Computed values

r2SCAN+rVV10//rev-vdW-DF2 predicts that cyclo[CCH(O)CH2CH2CCHCH2CH](ads) + O(ads) → cyclo[CCH(O)CH2CH2CCHCHCH](ads) + OH(ads) on Rh(111) (remark: the same calculation in rev-vdW-DF2 missed its lab check; the slab's lower magnetic state isn't used) has an activation barrier from the separately adsorbed reactants of 1.41 eV.
transition-state theory on r2SCAN+rVV10 gives HCOOH adsorbed on amorphous HfO2 with 6.7 OH per nm² (1.19 nm² cell, gas at 10 Pa) (remark: not checked against measurements; one patch of a glass that a learned potential made) a log10 of the equilibrium fractional coverage by the intact molecule, ignoring reactions (250 °C) of -1.3.
r2SCAN-D4//ωB97X-D3(BJ) gives the reactant complex of the gas-phase abstraction Ru(C6H6)(chd) + CH3 → Ru(cyclo[CH2CHCHCHCHCH])(C6H6) + CH4 (doublet; chd: 1,3-cyclohexadiene) (remark: not checked against measurements) an enthalpy at 298 K relative to the separated reactants of -2.8 kJ/mol.
B3LYP-D4/C-PCM with no outer waters gives [PtCl6]²⁻ dissolved in water (singlet state, octahedral geometry) a zero-point energy of 18.6 kJ/mol, a harmonic wavenumber of the symmetric stretch of the bonds to Pt of 315 cm-1 and a coordination number of Pt of 6.
r2SCAN + a Boltzmann size-effect model predicts that AlB2-type vanadium diboride ((0001) surface orientation, in-plane transport direction orthogonal to [11-20], no grain boundaries, purely diffuse surface scattering) (remark: not checked against measurements; its bulk resistivity comes from a calculation that missed its lab check) has a thin-film resistivity at 295 K (5 nm thick) of 19.1 μΩ cm, a thin-film resistivity at 295 K (10 nm thick) of 14.0 μΩ cm and a thin-film resistivity at 295 K (20 nm thick) of 11.3 μΩ cm.
r2SCAN on HSE06 geometries gives a manganese-on-gallium substitution in IGZO (P2/m, No. 10) (Ga and Zn ordered in rows, charge 0, spin 2, about Cs symmetry, nucleus: O with 2 Zn at 1.96 Å, 1 Mn at 1.97 Å and 1 Ga at 2.08 Å, 1.97 Å from the atom with the most spin) a quadrupole coupling eQVzz/h of ¹⁷O of 1.27 MHz and a net spin on the atom (in its Voronoi cell) of 0.079 electrons.
ωB97M-V//ωB97X-D3(BJ) predicts that the gas-phase formation of IrHF5 and SiF(CH3)3 from IrF6 and SiH(CH3)3 via ligand exchange (remark: not checked against measurements; strong spin-orbit coupling is left out) has a reaction enthalpy at 298 K of -172.0 kJ/mol, a Gibbs energy of reaction at 100 °C and 1 bar of -184.1 kJ/mol, a Gibbs energy of reaction at 200 °C and 1 bar of -186.9 kJ/mol, a Gibbs energy of reaction at 300 °C and 1 bar of -189.7 kJ/mol and a Gibbs energy of reaction at 400 °C and 1 bar of -192.4 kJ/mol.
HSE06 gives an O vacancy in amorphous In-Ga-Zn oxide (In:Ga:Zn = 5:1:3) (mean over 4 sites with 2 In + 1 Ga + 1 Zn around the O site) (remark: a learned potential made the glass; not checked against measurements; the RPA puts such levels lower in energy; leaves out sites that trap nothing; some of its traps are shallow in r2SCAN, and may ionise in a larger cell) a transition level below conduction band (+2/0, after any downhill hop at each charge) of -0.57 eV.